Calculated properties

r²SCAN+rVV10 gives Co1 Cs2 Pd2 S4 in Fmmm, orthorhombic a formation energy of -0.87 eV/atom.
r²SCAN+rVV10 predicts that Ag1 S4 Ta2 in P3m1, trigonal has a unscreened plasma energy of free electrons of 2.53 eV, a least unscreened plasma energy over polarisations of 0.51 eV, a lowest plasmon of 0.91 eV, a width of clear window above plasmon of 0.24 eV, a sunlight absorbed by an opaque piece of 68 % and a daylight through a 10 nm film of 61 %.
r²SCAN+rVV10 predicts that BaSrAu in P3m1 has a states at the Fermi level of 1.06 per eV per atom.
r2SCAN predicts that Os1 Sc3 Zn2 in Cmmm, orthorhombic has a mean interband ε2 from 800 to 2500 nm of 23.